ωB97X-D3(BJ) run on gaseous MnO2⁺, triplet, cation of: manganese dioxide (remark: a ground state's spin is unsure) finished: net atomic charge of manganese in the Hirshfeld scheme = 1.14 e, q_Hirshfeld per O atom = -0.07 e, Hirshfeld spin population on the Mn atom = 2.00, Hirshfeld spin population per O atom = 0.00
DD-PBE0 run on V_O in a-Ga-Zn-O (Ga:Zn = 1:2) (remark: a learned potential made the glass; may be too deep; leaves out levels buried in the valence band) finished: std. dev. over sites of the occupied defect KS level, charge 0 = 0.37 eV